First-principles data

a free-standing (101) film of 5 cation layers cut from tetragonal (P42/nmc) HfO2, indexed on a 3.6 × 3.6 × 5.2 Å cell, with 4 HF taken up on each face per 45 Å² cell; r2SCAN+rVV10 (remark: not checked against measurements; it may have no barrier to the lower form; sensitive to the arrangement of H; only metastable); average net cation charge from Bader analysis in cation layer 1, counted from the termination with the higher vacuum level 2.69 e; average net cation charge from Bader analysis in cation layer 2, counted from the termination with the higher vacuum level 2.67 e; average net cation charge from Bader analysis in cation layer 3, counted from the termination with the higher vacuum level 2.68 e; average net cation charge from Bader analysis in cation layer 4, counted from the termination with the higher vacuum level 2.67 e; average net cation charge from Bader analysis in cation layer 5, counted from the termination with the higher vacuum level 2.69 e
freestanding ZrO2 membrane with (100) faces and 6 cation layers, derived from the centrosymmetric Pbcn polymorph, Miller indices referred to a 5.0 × 5.6 × 5.2 Å cell, under +1.5% biaxial strain, clean surfaces; r2SCAN+rVV10 (remark: not checked against measurements; the Pbcn crystal isn't quite a minimum); layer-averaged cation Bader charge (cation layer 1 from the surface, mean of top and bottom) 2.57 e; layer-averaged cation Bader charge (cation layer 2 from the surface, mean of top and bottom) 2.69 e; layer-averaged cation Bader charge (cation layer 3 from the surface, mean of top and bottom) 2.69 e
unsupported (110) nanosheet comprising 16 cationic layers of orthorhombic Pca21-Hf0.5Zr0.5O2, polar c axis, layer-by-layer Hf/Zr ordering, no adsorbates; r2SCAN+rVV10 (remark: not checked against measurements); layer-averaged cation Bader charge (cation layer 1 from the surface, mean of top and bottom) 2.59 e; layer-averaged cation Bader charge (cation layer 2 from the surface, mean of top and bottom) 2.66 e; layer-averaged cation Bader charge (cation layer 3 from the surface, mean of top and bottom) 2.67 e; layer-averaged cation Bader charge (cation layer 4 from the surface, mean of top and bottom) 2.67 e; layer-averaged cation Bader charge (cation layer 5 from the surface, mean of top and bottom) 2.67 e; layer-averaged cation Bader charge (cation layer 6 from the surface, mean of top and bottom) 2.67 e
suspended 6-cation-layer-thick TiO2 membrane cut parallel to the (001) plane of anatase (I41/amd), 1 adsorbed H2O per face in a 2×2 cell (57 Å²); r2SCAN+rVV10 (remark: not checked against measurements); layer-averaged cation Bader charge (cation layer 1 from the surface, mean of top and bottom) 2.29 e; layer-averaged cation Bader charge (cation layer 2 from the surface, mean of top and bottom) 2.36 e; layer-averaged cation Bader charge (cation layer 3 from the surface, mean of top and bottom) 2.36 e